Simulation summary

r²SCAN+rVV10 run on Au_6 cluster on the clean MgO(100) surface, most stable cluster geometry obtained, surface reaction not included (remark: this method missed its lab check; a larger cell may hold a lower, longer shape) finished: binding energy per atom against isolated adatoms (positive if bound) = 1.25 eV, energy per atom relative to the bulk metal = 1.22 eV, binding energy per atom against free atoms (positive if bound) = 2.60 eV, energy to split into adsorbed clusters of 4 and 2 atoms = 1.38 eV, energy to split into adsorbed clusters of 3 and 3 atoms = 2.62 eV
RPBE run on a 2-atom W cluster on TiN(111), with a full layer of NH in the places of the next N, lowest form found, unreacted with the surface (remark: the same calculation in r2SCAN+rVV10 missed its lab check; rests on an intact structure that is metastable against reacting with the surface; an idealized termination) finished: binding energy per atom against isolated adatoms (positive if bound) = 0.40 eV, energy to detach one atom as an isolated adatom = 0.80 eV, energy per atom relative to the bulk metal = 3.52 eV, binding energy per atom against free atoms (positive if bound) = 4.14 eV
PBEsol run on W_3 cluster on β-Si3N4(10-10) with 4.5 NH2 and 4.5 NH groups per nm², most stable cluster geometry obtained, surface reaction not included (remark: the same calculation in r2SCAN+rVV10 missed its lab check; may include a change of the surface itself; rests on an intact structure that is metastable against reacting with the surface) finished: binding energy per atom against isolated adatoms (positive if bound) = 3.67 eV, energy to detach one atom as an isolated adatom = 5.37 eV, energy per atom relative to the bulk metal = 4.40 eV, binding energy per atom against free atoms (positive if bound) = 4.74 eV
PBEsol run on 3-atom Pd cluster on Ru(0001), with a full layer of H in fcc hollows, most stable isomer identified, with any surface reaction (remark: the same calculation in r2SCAN+rVV10 missed its lab check; it reacts with the surface, and a lower structure may well be missing) finished: binding energy per atom against isolated adatoms (positive if bound) = 0.55 eV, energy per atom relative to the bulk metal = 0.44 eV, binding energy per atom against free atoms (positive if bound) = 4.00 eV
r²SCAN+rVV10 run on a 6-atom Cu cluster on bare hexagonal La2O3(0001), lowest form found, unreacted with the surface (remark: this method missed its lab check) finished: binding energy per atom against isolated adatoms (positive if bound) = 1.42 eV, energy to detach one atom as an isolated adatom = 2.04 eV, energy per atom relative to the bulk metal = 1.32 eV, binding energy per atom against free atoms (positive if bound) = 2.82 eV, energy to split into adsorbed clusters of 4 and 2 atoms = 2.01 eV, energy to split into adsorbed clusters of 3 and 3 atoms = 2.54 eV
r²SCAN+rVV10 run on Rh_3 on the (101) surface of α-cristobalite SiO2 bearing 4.9 Cl atoms per nm², most stable cluster geometry obtained, surface reaction not included (remark: this method missed its lab check; rests on an intact structure that is metastable against reacting with the surface; the heaped form may be barely stable, or a saddle) finished: binding energy per atom against isolated adatoms (positive if bound) = 0.86 eV, energy to detach one atom as an isolated adatom = 1.61 eV, energy per atom relative to the bulk metal = 3.49 eV, binding energy per atom against free atoms (positive if bound) = 2.30 eV
RPBE run on Bi_2 cluster on the clean Ta-terminated θ-TaN(0001) surface, most stable cluster geometry obtained, surface reaction not included (remark: the same calculation in r2SCAN+rVV10 missed its lab check) finished: binding energy per atom against isolated adatoms (positive if bound) = -0.19 eV, energy to detach one atom as an isolated adatom = -0.39 eV, binding energy per atom against free atoms (positive if bound) = 3.86 eV
r²SCAN+rVV10 run on Fe_3/ML-MoS2 (ML = monolayer), most stable cluster geometry obtained, surface reaction not included (remark: this method missed its lab check; rests on an intact structure that is metastable against reacting with the surface) finished: binding energy per atom against isolated adatoms (positive if bound) = 0.46 eV, energy to detach one atom as an isolated adatom = 1.06 eV, energy per atom relative to the bulk metal = 2.36 eV, binding energy per atom against free atoms (positive if bound) = 2.53 eV
HSE06+D3(BJ)//r²SCAN+rVV10 run on cluster of 2 Ir atoms on Si0.5Ge0.5(100)-2×1 whose dimer atoms are all singly H-terminated, most stable isomer identified, with any surface reaction (remark: the same calculation in r2SCAN+rVV10 missed its lab check; it reacts with the surface, and a lower structure may well be missing; the program warned about an electronic state) finished: binding energy per atom against isolated adatoms (positive if bound) = 0.83 eV, binding energy per atom against free atoms (positive if bound) = 6.07 eV
HSE06+D3(BJ)//r²SCAN+rVV10 run on 2-atom Ir cluster adsorbed on H-passivated Si(100)-2×1, one H bonded to every dimer atom, most stable isomer identified, with any surface reaction (remark: the same calculation in r2SCAN+rVV10 missed its lab check; it reacts with the surface, and a lower structure may well be missing; the program warned about an electronic state) finished: binding energy per atom against isolated adatoms (positive if bound) = 0.15 eV
RPBE run on 5-atom Ni cluster on the Cu(100) surface, most stable cluster geometry obtained, surface reaction not included (remark: the same calculation in r2SCAN+rVV10 missed its lab check) finished: binding energy per atom against isolated adatoms (positive if bound) = 0.44 eV, energy per atom relative to the bulk metal = 0.74 eV, binding energy per atom against free atoms (positive if bound) = 3.40 eV, energy to split into adsorbed clusters of 3 and 2 atoms = 0.88 eV
PBEsol run on 5-atom In nanocluster on the hydroxylated α-Al2O3(0001) surface carrying 15.3 bridging OH per nm², most stable cluster geometry obtained, surface reaction not included (remark: the same calculation in r2SCAN+rVV10 missed its lab check) finished: binding energy per atom against isolated adatoms (positive if bound) = 0.90 eV, energy to detach one atom as an isolated adatom = 1.13 eV, binding energy per atom against free atoms (positive if bound) = 1.77 eV, energy to split into adsorbed clusters of 3 and 2 atoms = 2.02 eV
r²SCAN+rVV10 run on 6-atom Ir cluster on a single sheet of h-BN, most stable cluster geometry obtained, surface reaction not included (remark: this method missed its lab check) finished: binding energy per atom against isolated adatoms (positive if bound) = 3.28 eV, energy to detach one atom as an isolated adatom = 5.04 eV, energy per atom relative to the bulk metal = 3.24 eV, binding energy per atom against free atoms (positive if bound) = 4.34 eV, energy to split into adsorbed clusters of 4 and 2 atoms = 5.47 eV, energy to split into adsorbed clusters of 3 and 3 atoms = 5.91 eV
PBEsol run on 3-atom Cu cluster on the Pt(111) surface, most stable cluster geometry obtained, surface reaction not included (remark: the same calculation in r2SCAN+rVV10 missed its lab check) finished: binding energy per atom against isolated adatoms (positive if bound) = 0.18 eV, energy to detach one atom as an isolated adatom = 0.42 eV, energy per atom relative to the bulk metal = 0.29 eV, binding energy per atom against free atoms (positive if bound) = 3.78 eV
HSE06+D3(BJ)//r²SCAN+rVV10 run on a 4-atom Mo cluster on bare AlN(10-10), lowest form found, unreacted with the surface (remark: the same calculation in r2SCAN+rVV10 missed its lab check; the flat form isn't level) finished: binding energy per atom against isolated adatoms (positive if bound) = 1.46 eV, binding energy per atom against free atoms (positive if bound) = 3.81 eV, energy to split into adsorbed clusters of 2 and 2 atoms = 1.68 eV
RPBE run on a 2-atom Au cluster on Al(111), lowest form found, unreacted with the surface (remark: the same calculation in r2SCAN+rVV10 missed its lab check) finished: binding energy per atom against isolated adatoms (positive if bound) = 0.03 eV, energy to detach one atom as an isolated adatom = 0.06 eV, energy per atom relative to the bulk metal = -0.45 eV, binding energy per atom against free atoms (positive if bound) = 2.91 eV